{"formula": "beta-Ga2O3", "sg": "C2/m", "case": "Li–Si defect pair (Li_Ga–Si_Ga), lowest formation energy configuration for each q", "xc": "r2SCAN", "remark": "its two charges lie on unlike sites or axes; not checked against measurements", "acceptor ionization energy (0/−1) [eV]": 0.62, "pressure coefficient of the (0/-1) transition level relative to the valence band maximum [meV/GPa]": 11, "rate of change with pressure of EC − ET for the (0/-1) level [meV/GPa]": 34}